First-principles data

formula  system  functional  distance between the central Sb atom and a coordinating Cl atom [Å]  Sb–O interatomic distance [Å]  angle subtended at Sb by two Cl atoms [deg]  smallest Cl–Sb–O bond angle [deg]  ∠(Cl–Sb–O)_max [deg]
gaseous SbCl2(OtBu)  name: (tert-butoxo)dichloroantimony  ωB97X-D3(BJ)  2.342  1.907  96  101  102